ClMn₂Sb [P4mm] / rev-vdW-DF2 / net magnetic moment μ: 0.00 μB per atom